DFT results

Calculations on Eu2RhH7 in C2/c, monoclinic with DFT-r2SCAN yield a V/N of 11.2 Å^3/atom.
With DFT-r2SCAN, we obtain for Zr5TaRu4 in P4/mmm a Zr 4d projected DOS at the Fermi level (states/eV per Zr atom) of 0.35, a Ta 5d projected DOS at the Fermi level (states/eV per Ta atom) of 0.81 and a Ru 4d projected DOS at the Fermi level (states/eV per Ru atom) of 0.21.